Calculated properties

| formula | space group | case | method | remark | result |
|---|---|---|---|---|---|
| Y3InO | P63/mmc, #194 | La substitutional on Y (La_Y), 8.33% La | LDA | - | density of states within about 0.4 eV of the Fermi level 0.829 states/eV per atom |
| LaPt3Al2 | Cmcm, #63 | neutral La vacancy (V_La), 24-atom cell, from the pure elements | optB88-vdW | doubtful: it includes the strain energy of another functional's geometry | defect formation energy 4.84 eV |
| Ba2SrMg | P4/mmm | - | r2SCAN | - | density of states within about 0.4 eV of the Fermi level 1.189 states/eV per atom |
| HfNi4Al3 | P4/mmm, #123 | Cd substitutional on Al (Cd_Al) (site 3 of 3), 1 in 12 | HSE06 | - | density of states within about 0.4 eV of the Fermi level 0.379 states/eV per atom |